Computed values

Task: estimate the revTPSS result for TiGe2O6 (C222) (remark: doubtful: the cell and its end members may not have kept one structure).
Answer: ΔE_mix vs. P6222 TiO₂ and P6222 GeO₂ -20.23 meV atom⁻¹